DFT results

Calculations on the (101) surface plane of LaMn2Si2 [#139] (7.5 Å film) with PBE yield a net spin moment of 0.91 μB/atom.
Calculations on the (11-20) surface plane of ordered AlAs0.25Sb0.75 [#160] (4.3 Å film) with r2SCAN yield an average distance from each atom to its closest neighbor of 2.530 Å, a distance between the top and bottom atomic planes of the slab of 2.824 Å and a minimum interatomic distance of 2.388 Å.